Computed values

| Formula | Symmetry | System | Functional | Result |
|---|---|---|---|---|
| TaMo3Ge4Si4 | Pm | - | r2SCAN | density of states within about 0.4 eV of the Fermi energy 0.199 states/eV per atom |
| Cu₂InO₄ | I4₁/a | neutral In monovacancy (VIn), 28-atom host supercell | r2SCAN | density of states within about 0.4 eV of the Fermi energy 0.251 states/eV per atom; total spin moment per cell 0.000 μ_B; max. atomic spin moment m_s 0.000 μ_B |